First-principles data

vanadium nitride VN in P-6m2, La dissolved, Δμi ≤ 0 and vacancy E_f ≥ 0 as the only bounds on the rich limits, no limits from other compounds by optB86b-vdW on r²SCAN geometries (remark: the same calculation in r2SCAN missed its lab check; this route is in doubt) → equilibrium activation energy of diffusion by V vacancies, from its most stable site (V-rich) 5.96 eV, equilibrium activation energy of diffusion by V vacancies, from its most stable site (N-rich) 3.23 eV